At the binary-encounter-Bethe (BEB) theory on G0W0 levels//ωB97X-D3(BJ) level, gaseous OsF5 (name: osmium pentafluoride) (remark: not checked against measurements) shows a total electron-impact ionization cross section Q_ion(200 eV) of 9.66 Å², a total electron-impact ionization cross section Q_ion(500 eV) of 6.43 Å² and a total electron-impact ionization cross section Q_ion(1000 eV) of 4.11 Å².
At the PBEsol level, Si diffusion along the Σ3 (112)[1-10] symmetric tilt grain boundary in fcc Al (remark: the same calculation in r2SCAN missed its lab check) shows a relative stability of substitutional Si (energy above the lowest-energy Si state there) of 0.00 eV, an energy difference between the substitutional Si–vacancy pair on Al sites and the most stable state of Si there of 0.49 eV and a relative energy of the Si interstitial or interstitialcy, referenced to the most stable Si state there of 0.37 eV.
According to HSE06-D3(BJ)//r2SCAN+rVV10, the etch step H(g) → H (on its neighbour Si), with the surface's Si-Si parted (the first reaction of H• near the Si-Si back bond of (*GeCl)(*Si)2SiCl) on Si0.5Ge0.5(100)-(2×1), with one Cl on each dimer atom (near the site: one Si atom starts bonded to Si at 2.36, Si at 2.36, Si at 2.39, Ge at 2.41 Å, 1.22 nm² cell) (remark: this method missed its lab check on barriers; another bond may react more easily; one random arrangement of the alloy; semilocal DFT tends to lower or remove radicals' barriers; the saddle may be that of another motion) has an E_a from the adsorbed state of 0.05 eV, an apparent activation barrier relative to the separated reactants of 0.02 eV, a reverse activation barrier, E_a,rev of 0.98 eV and a highest overall barrier between any state and a later state on the energy profile of 0.05 eV.
According to HSE06 on r2SCAN geometries, an O atom (bonded to 2 In and 2 Ga at 1.88 to 2.61 Å) in a-In-Ga-O (cation ratio In:Ga = 1:2) (undefected host, quenched structure no. 7) (remark: such values missed their lab check; a learned potential made the glass) has a NQCC C_Q for ¹⁷O of 4.01 MHz.
According to PBEsol ΔSCF on r2SCAN+rVV10 geometries, an In atom (bonded to 3 Cl, and to Ir of the surface) of intact adsorbed InCl3 on pristine iridium (111) substrate (at a coverage of 0.98/nm²) (remark: not checked against measurements; at best metastable, as a reacted form is lower) has a XPS chemical shift of In 3d5/2 vs. In bonded to 3 Cl in InCl₃(g) (adsorbate-free surface work function added) of -3.50 eV.
At the HSE06 on r2SCAN geometries level, an H atom (neighbours Zn at 1.68 Å (which has 3 O), Zn at 1.71 Å (3 O), Zn at 2.19 Å (3 O); nearest O at 2.58 and 2.68 Å) at an O vacancy holding two H (charge 0; as two H on metals; the missing O was bonded to 4 Zn; nearest metals Zn at 2.0 Å, Zn at 2.1 Å, Zn at 2.4 Å, Zn at 2.8 Å and Zn at 2.9 Å) in a-Ga-Zn-O (cation ratio Ga:Zn = 1:5) (remark: such values missed their lab check, which had only other elements; a learned potential made the glass; includes a lasting rearrangement of the glass) shows a ²H C_Q of 0.051 MHz and an asymmetry parameter of the nuclear quadrupole interaction of 0.81.
According to ωB97X-D3(BJ), the reactant complex (RC) of the protolysis SnClF(g) + HF(g) → SnF₂(g) + HCl(g) (2S+1 = 1) has a Sn-Cl bond length (bond that breaks during the reaction) of 2.42 angstrom, a Mayer bond order (MBO) of the Sn–Cl bond cleaved during the reaction of 0.83, a H-F bond length (bond that breaks during the reaction) of 0.95 angstrom, a Mayer bond order (MBO) of the H–F bond cleaved during the reaction of 0.88, a Sn-F bond distance (bond that forms during the reaction) of 2.58 angstrom and a Mayer bond order of the Sn–F bond formed in the reaction of 0.18.
According to HSE06 (partly with r2SCAN force constants) + T-matrix, F at a substitutional site in cubic diamond (carbon) (zero net charge, N↑ − N↓ = 1) (remark: not checked against measurements; leaves out scattering by the defect's spin or reorientation; from a small supercell, whose images affect the defect strongly) has a lowest phonon resonance frequency (sharp or broad resonance) in the scattering phase shifts of 9.3 THz.
According to r2SCAN+rVV10, a Ta adatom on Pt(100) (remark: this method missed its lab check on barriers; the adatom is metastable, as it's lower once it enters or rearranges the surface) has an activation energy for adatom hopping along the easiest direction of 2.212 eV and an activation energy for adatom exchange with a surface atom of 0.150 eV.
According to rev-vdW-DF2, the reaction Al(CH₃CH(CH₂)CH₃)2(EtCp)* → Al(CH₃CH(CH₂)CH₃)2* + (EtCp)* on Al/Ir-terminated IrAl(110) (remark: this method missed its lab check; an adsorbate's ring lies on the surface, and has nearly left its metal; no saddle was found on the path) has a top of the proposed energy profile, referenced to the adsorbed reactant of 0.53 eV.
At the r2SCAN+rVV10 level, initially bare cubic TaN(100), after adsorbing 15.6 H per nm² (0.77 nm² cell) (remark: a rebuilt layer, which a real surface needn't reach; r2SCAN+rVV10's magnetism here may be an artefact; the slab may be too thin; the starting surface has a lower form) shows a surface work function of 4.80 eV and a work-function difference, modified minus unmodified surface of 1.67 eV.
At the r2SCAN+rVV10 level, a Cl atom (in Cl3H2NW; bonded to W; one of 3 alike) of the adsorbed product of the step O-WCl4* + NH3 → O-WCl3(NH2)* + HCl (earlier: WCl5 binds at O-H and loses Cl as HCl) on (101) surface of α-cristobalite SiO₂ with a single-silanol density of 4.9 nm⁻² (at a coverage of 0.61/nm²) (remark: the product may have lower forms) shows a d_Cl-W of 2.31 angstrom and a vertical distance above the highest heavy atom of the adsorbate-free surface of 2.7 angstrom.
According to HSE06, a Bi atom occupying an Al lattice site in aluminum antimonide (AlSb) (remark: spin-orbit coupling matters here, and is left out) has a charge-state transition level (+1/0) referenced to the VBM of 0.67 eV and a charge-state transition level (+1/0) under the CBM of 1.08 eV.
According to LDA, a bilayer of ZrSSe (S-Zr-Se from the bottom) on PtSe2 midway between AbC AbC and AbC BcA stacking (sites lettered from the bottom, anions in capitals, strained to a common lattice) (remark: not checked against measurements) has a relative energy with respect to AbC AbC stacking of 38.41 meV per unit cell, an interlayer separation measured between the facing planes of atoms of 2.923 angstrom and a potential step (top vacuum minus bottom vacuum) of -151.6 mV.
At the r2SCAN on r2SCAN+rVV10 geometries level, a C atom (bonded to 2 H, N and C; one of 4 alike) of intact adsorbed SiH2(NEt2)2 on a-Al₂O₃ functionalized with OH at 7.2 groups/nm² (at a coverage of 0.45/nm²) (remark: one small patch, and a learned potential made the glass; the surface is metastable, as it has a lower form) shows a Q_Bader of C (ground state) of 0.33 e, a Bader charge of C with the core hole (hole charge included) of -0.77 e, a core-hole-induced increase in the adsorbate's Bader electron count (overestimates CT) of 0.09 and a max–min spread in initial-state C 1s chemical shifts among like atoms of 0.15 eV.
At the LDA on r2SCAN+rVV10 geometries level, a vacuum-separated ZrO₂ (101) slab containing 6 cation planes and constructed from the tetragonal structure (space group P42/nmc) (Si-doped, 1 Si for Zr per 91 Å² cell, dopants in the second cation plane, bare, 1 × 2 lateral supercell, indexing cell 3.6 × 3.6 × 5.2 Å) (remark: not checked against measurements) shows a ΔE_sol (reactant α-cristobalite, product m-ZrO₂) of 0.594 eV per Si and a doping-induced change in the vacuum level difference (dopant-side surface minus opposite surface) of 0.07 eV.
At the HSE06 level, a Si dangling bond (backed by three O) with As in place of the Si near the interface of SiO2 on Si(110) (4.3 Å from interface 2 on the amorphous SiO₂ side) (remark: one site in one model; not checked against measurements) shows a passivation reaction energy (negative if exothermic) exchanging atoms with grey As and Si (Fermi level at mid-gap of Si) of 1.99 eV.
At the r2SCAN level, Zn2SnO4 (P4122) with H on 1.56% of the O sites (7.7×10²⁰ cm⁻³) (periodic array of neutral dopants, site beside 3 Zn and 1 Sn, at the undoped r2SCAN lattice, site symmetry 1, no spin-orbit coupling) (remark: not checked against measurements) shows a band velocity renormalization v/v_undoped at the Fermi surface (corrected for Brillouin-zone folding) of 0.84, a spectral weight retained by the unfolded band at E_F of 86 %, a site-projected band weight on H (Fermi surface) of 0.6 % and a host band weight on the substitution site before doping (at the Fermi surface) of 0.8 %.
At the r2SCAN level, ruthenium monosilicide (RuSi) in Pm-3m (isotropic in-plane tensile strain, (111) orientation, out-of-plane lattice spacing optimized) shows a small-strain biaxial modulus of 332 GPa.
According to r2SCAN+rVV10 + harmonic transition-state theory on rescaled rev-vdW-DF2 geometries and vibrations, inward diffusion of F at the Si/Ti-terminated Ti5Si3(0001) surface (the most weakly bound atom of an adsorbed layer of 10.4 F atoms/nm² (5 per cell), with the others left on the surface, from its most stable site up to 2.15 Å deep to that 2.15 to 4.3 Å deep) (remark: not checked against measurements; the slab may have a lower magnetic state) has a log₁₀(k/s⁻¹) at 200 °C of -3.0, a log₁₀(k/s⁻¹) at 300 °C of -0.3 and a log₁₀(k/s⁻¹) at 400 °C of 1.6.
According to r2SCAN, a H interstitial neighboring an Al atom occupying a Zn lattice site in zinc telluride (ZnTe) (lowest-energy configuration for each charge state) (remark: not checked against measurements) has a V_rel (q = 0) of 4.9 Å3, a dE_f/dε for biaxial strain in the (001) plane, tension positive, q = 0 of -14 meV/%, a minimum ∂E_form/∂ε over orientations, uniaxial tension along [110] with lateral relaxation, charge state 0 of -13 meV/% and a strain derivative of the defect formation energy for uniaxial stress along [110] (tensile strain positive), charge state 0, maximum over defect orientations of 0 meV/%.
At the HSE06 level, oxygen vacancy (V_O) in amorphous indium silicon oxide with In:Si = 5:1 (mean across 6 O positions with 4-fold coordination by In) (remark: a learned potential made the glass; probably too shallow; leaves out levels buried in the valence band; some of its traps are shallow in r2SCAN, and may ionise in a larger cell) shows an E_d − E_C (filled KS defect level), q = 0 of -0.91 eV.
At the r2SCAN on r2SCAN+rVV10 geometries level, the reaction La-O + HCl → La-Cl + H-O of one molecule with one La-O bond in La₂Hf₂O₇ in non-crystalline form (one 2.41 Å site chosen for low transition-state and product energies, attacked La having 6 O nearest neighbours, leaving O having 1 Hf and 2 La, at angles of 86° and 117° to the bond) (remark: the same calculation in r2SCAN+rVV10 missed its lab check on reaction energies; a learned potential made the glass; other bonds change too; the search is unsure in glasses with a metal; the molecule falls apart with no barrier; the attacked bond doesn't fully break; the energy may include a settling of the glass) shows an energy change on reaction, starting from the free gas and the gas-free glass (negative when favoured) of -1.99 eV.
According to rev-vdW-DF2 on r2SCAN+rVV10 geometries, the reaction Mg-O + H2 → Mg-H + H-O of one molecule with one Mg-O bond in MgSiO₃ in non-crystalline form (for one 2.21 Å Mg–O linkage taken as typical, its attacked Mg having 5 bonds to O and its outgoing O having 2 to Si and 1 to Mg, at 90° and 120° to the linkage) (remark: barely checked against measurements; a learned potential made the glass; other bonds change too; probably about 0.2 eV too low, to judge by coupled cluster on molecules; the search is unsure in glasses with a metal; the highest of 2 saddles) has a TS energy (relative to the isolated molecule and bare glass) of 2.46 eV and an E_TS − E(lowest state of the molecule beside the bond) of 2.60 eV.
According to TASK on r2SCAN geometries, cubic SiC (3C, F-43m) with 6.25% of the silicon atoms replaced by vanadium (3.0×10²¹ cm⁻³) (regular array of uncharged dopant atoms, r2SCAN-optimized cell of the undoped host, site point group -42m, spin-orbit effects omitted) (remark: not checked against measurements; another form is close in energy, and other methods may prefer it) has a calculated mean energy of the majority-spin in-gap impurity band above the valence band maximum of 1.53 eV, a calculated lower edge of the spin-up (majority) impurity band in the bandgap relative to E_V of 1.42 eV, a calculated in-gap IB maximum, E_max − E_v (majority spin) of 1.63 eV, a degree of filling of the spin-majority impurity band in the forbidden gap of 100 %, a dopant (V) contribution to the spin-majority defect band in the gap of 82 % and a contribution of the atoms neighboring V to the majority-spin in-gap impurity band of 4 %.
According to rev-vdW-DF2, an ordered monolayer of the amine C10H6F17N (R-NH2 → RNH2*, R = 1H,1H,2H,2H-perfluorodecyl) on pristine (110) facet of Ta (molecules packed at 3.72 per nm², 2 to a cell) has a number of gauche defects in the chains of 1 per cell, a mean number of adsorbate–substrate bonds of 1 per molecule and an average N(molecule)–Ta(surface) bond distance of 2.34 angstrom.
At the ωB97X-D3(BJ) level, the gas-phase oxidative addition Ir(hfac)(CO) + N2H4 → Ir(hfac)(NH2)2(CO) (hfac: hexafluoroacetylacetonate) (remark: spin-contaminated) shows a ΔS‡ (298 K, 1 bar, singlet path, vs. separated reactants) of -170.2 J/(mol K) and a ZPVE term in the enthalpy barrier for the singlet channel with respect to infinitely separated reactants of -4.6 kJ mol⁻¹.
At the RPBE//r2SCAN+rVV10 level, the etch step (*N)2Si(OH)2 + H2O(g) + NH3(g) → (*N)Si(OH)3 + *NH + NH3(g) (H2O breaking the Si-N back bond, with NH3 as the proton's relay; once the site has reacted with 1 H2O; the site also has a dative bond to *NH2) on β-phase Si₃N₄(0001) with mixed surface termination, 6.0 NH₂ plus 6.0 NH per nm² (1.50 nm² surface cell) (remark: not checked against measurements; other bonds change too) shows an energy change of reaction, separated reactants to products after desorption of -1.48 eV, a reaction energy ΔE = E(separated products) − E(separated reactants), best site found of -1.49 eV, a reaction energy from the separated reactants to the adsorbed products, before desorption of -1.47 eV and an energy to desorb the gaseous product of -0.01 eV.
At the LAK on r2SCAN geometries level, GaP:C (F-43m, N_C = 3.9×10²⁰ cm⁻³, 1.56% of P sites) (periodic charge-neutral doping, pristine r2SCAN lattice constants, SOC not included) (remark: not checked against measurements) shows an rms hole–defect scattering matrix element of the dopant multiplied by supercell volume Ω, for q = 0.50 Å⁻¹ at 0.20 eV from the valence band maximum of 16 eV Å³.
At the HSE06 level, Zn on Si's site in diamond cubic Si in Fd-3m (with the pure elements as reservoirs) (remark: not checked against measurements) shows a defect formation energy E^f for a mid-gap Fermi level of 2.06 eV, a q minimizing the formation energy E_f(q) at E_F = E_g/2 above the VBM of -1 e, a ΔE_f(q = -1) with the Fermi energy at the VBM of 2.63 eV and a ΔE_f(q = -2) with the Fermi energy at the VBM of 3.43 eV.
At the HSE06 on r2SCAN+rVV10 geometries level, a single quintuple layer of Al₂Se₂Te in the α-In₂Se₃ type with Se-Al-Se-Al-Te atomic sheets from the bottom (energy zero: polar form, fourfold metal down, structure: AbCaB, sixfold metals, middle anion centred, lattice of the polar form) (remark: not checked against measurements) shows a ΔE relative to the polar phase of 493.48 meV per 5-atom cell.
At the RPBE on r2SCAN geometries level, an In atom occupying a N lattice site in ditantalum nitride (Ta₂N) in P-31m (lowest-energy inequivalent site) (remark: not checked against measurements) shows a defect formation energy of dissolved In, chemical potentials set by bulk In and N₂ of 9.75 eV.